Calculated properties

In-Ga-Zn oxide (amorphous, 1:1:2 metal atomic ratio), O atom (neighbours Zn at 1.93 Å (which has 3 O), Zn at 1.97 Å (4 O), Zn at 1.98 Å (3 O), Zn at 2.07 Å (4 O); 6.03 Å from the defect) at an O vacancy holding one H (charge 0; as H on metal; the missing O was bonded to 1 In, 1 Ga and 2 Zn; nearest metals Zn at 1.9 Å, Ga at 2.0 Å, In at 2.1 Å, Zn at 2.3 Å and Zn at 3.4 Å) by DFT (r2SCAN) (remark: not checked against measurements; a learned potential made the glass; it may ionize in a larger cell; this form is never the stable one in HSE06) → A_iso(¹⁷O) -53.6 MHz, principal ¹⁷O HFCC (smallest in magnitude) -45.8 MHz, ¹⁷O hyperfine tensor eigenvalue of second-largest magnitude -46.0 MHz, ¹⁷O hyperfine coupling Azz (largest-magnitude principal value) -68.9 MHz
PtLu (Pnma), r²SCAN geometry, b < c < a setting by LAK → Sharvin conductance per unit area through the (001) plane 0.398 ×10¹⁵ S/m², Sharvin conductance per unit area through the (100) plane 0.497 ×10¹⁵ S/m², Sharvin conductance per unit area through the (010) plane 0.580 ×10¹⁵ S/m², Sharvin conductance per unit area through the (110) plane 0.558 ×10¹⁵ S/m², Sharvin conductance per unit area through the (101) plane 0.430 ×10¹⁵ S/m², Sharvin conductance per unit area through the (011) plane 0.499 ×10¹⁵ S/m²
HfO2 in the monoclinic P21/c phase with cation-site fractions of 6.25% Y and 3.12% Ti and a compensating O-site vacancy fraction of 1.56%, unstressed, disorder represented by a single Hf29Y2TiO63 quasirandom cell by r2SCAN+rVV10 → mean Z* of Y 3.95 e, mean Z* of Hf 5.12 e, mean Z* of Ti 4.61 e, mean Z* of O -2.55 e
bare Ir(111), ordered monolayer of the carboxylic acid C19H38O2 (R-COOH → RCOO* + ½ H2, R = octadecyl) by r2SCAN+rVV10 on rev-vdW-DF2 geometries (remark: this kind of calculation missed its lab check) → most favourable monolayer density in terms of energy per molecule (of 3.93, 4.49 and 5.24) 4.49 molecules/nm²
the gas-phase ligand exchange Al(CH3)2Cl + SiH2Cl2 → Al(CH3)Cl2 + SiH2ClCH3 by PBE0-D3(BJ)//ωB97X-D3(BJ) (remark: not checked against measurements) → H(TS) − H(separated reactants) at 298 K on the singlet (S = 0) surface 60.7 kJ mol⁻¹
MgO (Fm-3m), in shear on (111) along [11-2], other stresses relaxed by DFT (r2SCAN) (remark: past the first instability in r2SCAN) → relative change in shear-plane spacing at 42% shear strain 10.9 %, relative change in shear-plane spacing at 45.5% shear strain 12.3 %, relative change in shear-plane spacing at 49% shear strain 13.6 %
clean (110) surface of molybdenum, reaction C5H13O2Si* + H2O → C5H14O2Si + OH* at a full inhibitor layer of trimethoxy(propyl)silane (bound by Si(nPr)(OMe)3 → SiC5H13O2* + CH2O* + ½ H2; 2.0 per nm²), 1.54 nm² supercell by rev-vdW-DF2//r2SCAN+rVV10 (remark: r2SCAN+rVV10 missed its lab check on layers' densities and losses; other bonds change too) → ΔE, separated reactants → adsorbed products -0.70 eV, energy of the separated products relative to the separated reactants 0.54 eV, gaseous product desorption energy 1.24 eV
Cl on S's site beside Cl on S's site across the layer in free-standing monolayer 2H-MoS2 by r2SCAN+rVV10 + spin-orbit coupling (remark: such values missed their lab check) → (−/0) level relative to the valence band maximum 2.02 eV, (−/0) level's depth below the conduction band minimum -0.29 eV, ε(0/-1) − E_vac -4.11 eV
formation of NiH(OH)(CO)3 from Ni(CO)3 and H2O by gas-phase oxidative addition by PBE0-D3(BJ)//ωB97X-D3(BJ) (remark: the same calculation in ωB97M-V missed its lab check on transition metals' reaction enthalpies) → H(products) − H(reactants) at 298 K 143.2 kJ mol⁻¹
a-Al2O3 with a surface OH coverage of 7.2 per nm², reaction [C5HF6O2]* + MoCl5 → Cl* + [C5HF6O2]MoCl4* at a full inhibitor layer of hexafluoroacetylacetone (enol) (bound by Hhfac + OH* → C5HO2F6* + H2O; 2.7 per nm²), 1.11 nm² periodic slab, gas held at 10 Pa by transition-state theory on optB88-vdW//r2SCAN+rVV10 (remark: not checked against measurements; from a constrained structure, not a true saddle; one patch of a glass that a learned potential made; the slab has a lower form; with estimated vibrations) → log10[k(400 °C)/s⁻¹] for the adsorbed precursor state reacting -16.2
ZnGaInO4 (P2/m), N_{O}-V_{O} associate, ordered-cation model, one O site coordinated by 2 Ga and 2 Zn at 2.03 Å on average, another O site by 3 In and 1 Zn at 2.12 Å on average, total magnetization 1 μB (q = +2) and 0 μB (q = +1), q = +1 in a metastable geometry by DD-r2SCAN (remark: the pair isn't bound at some charges) → (+/2+) level relative to the valence band maximum 2.22 eV, (+/2+) level's depth below the conduction band minimum 1.87 eV
Si(OEt)4 adsorbed on bare cubic TaN(100), distorted, molecular adsorbate, areal density 0.65 nm⁻² by r2SCAN+rVV10 (remark: this method missed its lab check; the thin slab distorts; the surface is metastable, as it has a lower form) → Ead (negative values indicate attraction to the surface) -3.42 eV